Calculated properties

crystal & space group & system & functional & result \\
\hline
vanadium tungsten molybdenum sulfide (V$_{2}$WMoS$_{8}$) & P$\bar{6}$m2 & - & r²SCAN+D3(BJ)-ATM & density of states within about 0.4 eV of the Fermi level 0.175 states/eV per atom; spin polarisation near the Fermi level -56.73 %; largest spin moment on one atom 0.952 μB \\
LaPt2B2C & I4/mmm & N substituting for C, 1 in 5 & r2SCAN meta-GGA & density of states within about 0.4 eV of the Fermi level 0.342 states/eV per atom \\
Nb2MoCo & Fm-3m & - & r2SCAN meta-GGA & density of states within about 0.4 eV of the Fermi level 0.630 states/eV per atom; spin polarisation near the Fermi level 33.55 %; largest spin moment on one atom 1.491 μB \\
RuPdGa$_{2}$ intermetallic & Fm$\bar{3}$m & - & DFT-LDA & density of states within about 0.4 eV of the Fermi level 0.449 states/eV per atom \\
tungsten titanium molybdenum carbide (WTi$_{3}$Mo$_{2}$C$_{6}$) & C2/m & - & HSE06 hybrid DFT & density of states within about 0.4 eV of the Fermi level 0.245 states/eV per atom \\
Sr$_{2}$Rh$_{3}$PtGa$_{4}$ intermetallic & P$\bar{4}$m2 & point defect V$_{\mathrm{Rh}}^{×}$ (5-fold site), 30-atom cell & r²SCAN+rVV10 & density of states within about 0.4 eV of the Fermi level 0.422 states/eV per atom \\
linzhiite (FeSi$_{2}$) & - & - & DFT-LDA & density of states within about 0.4 eV of the Fermi level 0.418 states/eV per atom \\
CsCl-type YRh & - & - & OFR2 & density of states within about 0.4 eV of the Fermi level 0.475 states/eV per atom \\